According to DFT (PBEsol), a (100) film of ZrTiSi2 (about 7 Å thick (on the ordered crystal's own axes), with Ta for the outermost Ti) has a mean distance to the nearest neighbour of 2.497 Å, a height between the outermost atoms of 5.803 Å and a distance from a replaced site to the nearest atom of the rest of the film of 2.484 Å.

At the DFT (PBEsol) level, the CoFe3Ni3 (100) surface (#44) (6.2 Å thick layer) shows a magnetic moment of 1.7 μB per atom.